DFT results

Compound; System; Theory; Remark; Stable charge with the Fermi level at the VBM of monoclinic ZrO2 [e]; Stable charge with the Fermi level at the CBM of monoclinic ZrO2 [e]
O vacancy in the near-interface region of crystalline monoclinic ZrO2(001) on amorphous SiO2; 1.9 Å from interface 2 in a-SiO2, coordinated by 2 Si; DFT (r2SCAN); "one site in one model; shallow levels aren't counted"; 2; 0.00